Calculated properties

When CrMnCo4Al2 [P4/mmm] is calculated with DFT-r2SCAN, the incompressibility is 204 GPa. We ran CHGNet 0.3.0 (machine-learned potential) on tetragonal AlCrLa2O6 [P4/mmm, #123] (remark: not the ground state) and found that its lowest optical phonon frequency at Γ (imaginary shown as negative) is -175.4 cm^-1.